Computed values

According to RPBE//r2SCAN+rVV10, the reaction O-Ru(C5H5)* + H2O → O-Ru(OH)* + CpH (co-reactant's ligand exchange; following O-H* + RuCp2 → O-Ru(C5H5)* + CpH; the grafted Ru is bonded to one O and one OH of the surface) on α-cristobalite SiO2(101) with 4.9 single silanols per nm² (1.63 nm² cell) (remark: not checked against measurements) has an adsorption energy before reaction (negative if bound) of -0.50 eV, a reaction energy (from the separated reactants to the separated products) of 2.32 eV, a reaction energy (from the separated reactants to the adsorbed products, before desorption) of 0.34 eV and a desorption energy of the gaseous product of 1.98 eV.
According to r2SCAN+rVV10, tetrakis(dimethylamido)molybdenum adsorbed on a full inhibitor layer of butanethiol (bound by BuSH → C4H9S* + ½ H2; 5.9 per nm²) on Mo (110), bare (1.54 nm² periodic slab model) has a shortest distance from the molecule's H to an inhibitor's H of 2.14 Å, a height of the precursor's Mo above the undisturbed layer's top heavy atom of 4.3 Å and a net Bader charge of the adsorbed molecule of 0.03 e.
According to DFT (r2SCAN), interstitial Cl in amorphous InGaZnO4 of low density (4.75 g/cm³) (charge -1, as a chloride ion, with Cl bonded to In at 2.60 Å, Ga at 2.67 Å) (remark: a learned potential made the glass) has a highest harmonic wavenumber of the defect's atoms, with the host held of 212 cm-1 and a Bader charge of that Cl of -0.68 e.
At the r2SCAN on r2SCAN+rVV10 geometries level, an O atom (in O2S; bonded to S) of reacted SO2 (inserted into a surface Si-Si bond) on H-terminated Si(100)-(2×1) (one H per dimer atom) (0.85 nm⁻² coverage) (remark: other products may be lower) shows a Bader charge of O (ground state) of -1.24 e, a Bader charge of O (with the core hole, counting its charge) of -0.72 e and an adsorbate's gain of Bader electrons with the core hole (which overstates the charge transfer) of 0.43.